Computed values

[BLYP] AgCuTiF₈ [P3m1, trigonal] (remark: doubtful: the cell and its end members may not have kept one structure): mixing energy relative to TiAg₂F₈ and TiCu₂F₈ in the P3̄m1 structure = 15.62 meV per atom